Computed values

Task: estimate the r²SCAN+rVV10//rev-vdW-DF2 result for the Ru adatom on Si/Ru(0001) at a precoverage of 15.7 Si per nm² (1.02 nm² cell) (remark: the same calculation in rev-vdW-DF2 missed its lab check on clean surfaces; the layer is metastable).
Answer: ΔE_form vs. Ru(s) 0.00 eV and coverage-induced change in adsorption energy from the clean surface (positive if weaker) -1.37 eV

Q: What does HISS give for the F_O defect in a-In-Ga-Zn-O with a cation ratio of In:Ga:Zn = 1:1:2 (mean over sites, Fermi level at the conduction band minimum, against ½F2 and ½O2) (remark: a learned potential made the glass; not checked against measurements)?
A: The charged-state formation energy (q = +1) is -0.27 eV.

Q: What does r2SCAN give for C on Si's site near the interface of nitrided SiO2 on the polar faces of 4H-SiC (5.8 Å into the 4H-SiC from interface 1, the Si face, (0001), of 4H-SiC against nitrided SiO2, at a site bonded to 4 C, Fermi level at the VBM of 4H-SiC, against graphite and Si) (remark: one site in one model; not checked against measurements)?
A: The ΔH_f (q = +1) is 3.92 eV, the ΔH_f (q = 0) is 3.64 eV, the ΔH_f (q = -1) is 6.59 eV and the ΔH_f (q = -2) is 9.55 eV.

Q: What does HSE06 give for one added water molecule (whole or as two hydroxyls) in amorphous In-Ga oxide (In:Ga = 1:1) (mean over sites beside voids, Fermi level at the conduction band minimum, against water vapour) (remark: a learned potential made the glass; not checked against measurements, and a related check on crystals missed; without dispersion)?
A: The formation energy (charge 0, as two hydroxyls) is -0.70 eV and the formation energy (charge 0, as a whole molecule) is -0.35 eV.

Task: estimate the rev-vdW-DF2 result for the SiH2F adsorbate on Mo(111) (remark: this method missed its lab check).
Answer: formation energy taking HF(g), SiH4(g) and H2(g) as reference states -3.58 eV

Q: What does optB88-vdW//rev-vdW-DF2 give for CoF adsorbed on the Co/Si-terminated CoSi(100) surface (remark: the same calculation in rev-vdW-DF2 missed its lab check)?
A: The formation energy referenced to solid Co and gas-phase HF and H2 is -0.13 eV.

Task: estimate the HISS result for hydrogen interstitial close to the amorphous HfO2/amorphous In2O3 interface (3.0 Å into the amorphous HfO2 from interface 2, bonded to 1 O at charge +1, bonded to 3 Hf at charge -1, Fermi level at the VBM of amorphous In2O3, against H2 molecules) (remark: one site in one model; not checked against measurements).
Answer: ΔH_f (q = +1) -3.26 eV

Q: What does RPBE//rev-vdW-DF2 give for CH3N adsorbed on Ni/Si-terminated NiSi(111) (remark: the same calculation in rev-vdW-DF2 missed its lab check)?
A: The formation energy taking CH4(g), NH3(g) and H2(g) as reference states is 0.87 eV.

Q: What does HSE06 (relaxed in HSE06) give for nitrogen substituting for oxygen in amorphous indium zinc oxide with In:Zn = 5:1 (at an O site originally bonded to Zn at 2.04 Å, In at 2.27 Å, In at 2.32 Å, In at 2.43 Å, In at 2.53 Å, Fermi level at the conduction band minimum, against ½N2 and ½O2) (remark: a learned potential made the glass; not checked against measurements, and a related check on crystals missed; one site in one model)?
A: The charged-state formation energy (q = +1) is 4.75 eV, the charged-state formation energy (q = 0) is 4.54 eV and the charged-state formation energy (q = -1) is 4.05 eV.

Q: What does optB88-vdW//rev-vdW-DF2 give for BO adsorbed on the Al/Ir-terminated IrAl(110) surface (remark: the same calculation in rev-vdW-DF2 missed its lab check)?
A: The formation energy taking BH3(g), H2O(g) and H2(g) as reference states is -2.35 eV.

Task: estimate the RPBE//rev-vdW-DF2 result for the B2 adsorbate on Rh(211) (remark: the same calculation in rev-vdW-DF2 missed its lab check).
Answer: formation energy with BH3(g) and H2(g) as reference states -2.55 eV

Q: What does RPBE//rev-vdW-DF2 give for Si-terminated TiSi(210) (lattice constants b < c < a) with adsorbed NH (remark: the same calculation in rev-vdW-DF2 missed its lab check)?
A: The formation energy with NH3(g) and H2(g) as reference states is -0.41 eV.

Q: What does HISS give for nitrogen substituting for oxygen in amorphous gallium zinc oxide with Ga:Zn = 2:1 (at an O site originally bonded to Ga at 1.83 Å, Ga at 1.94 Å, Zn at 2.09 Å, Fermi level at the conduction band minimum, against ½N2 and ½O2) (remark: a learned potential made the glass; not checked against measurements, and a related check on crystals missed; one site in one model; includes a lasting rearrangement of the glass)?
A: The charged-state formation energy (q = +1) is 7.46 eV.

Q: What does optB88-vdW//rev-vdW-DF2 give for Ti(NH3)F adsorbed on the N/Ti-terminated TiN(100) surface (remark: the same calculation in rev-vdW-DF2 missed its lab check)?
A: The formation energy ΔE_f with respect to solid titanium and gaseous HF, NH3 and H2 is -1.96 eV.

Task: estimate the RPBE//rev-vdW-DF2 result for Al(CH2CHCH2)(CH3) adsorbed on the Al/Rh-terminated RhAl(110) surface (remark: the same calculation in rev-vdW-DF2 missed its lab check).
Answer: formation energy referenced to solid Al and gas-phase CH4 and H2 3.18 eV

Task: estimate the HISS result for a Si monovacancy near the SiO2/Si(001) interface (model 3) (3.3 Å into the Si from interface 2, at a site bonded to 4 Si, Fermi level at the VBM of Si, against Si) (remark: one site in one model; the defect moves or rebonds away from this site; a nearby site is lower; not checked against measurements).
Answer: ΔH_f (q = +1) 2.44 eV